Simulation summary

Zr8FeNi3 (P422) was studied in WC (remark: doubtful: it includes the strain energy of another functional's geometry), where its energy of mixing from Zr2Ni and Zr2Fe in the I4/mcm structure equals 6.175 meV/atom.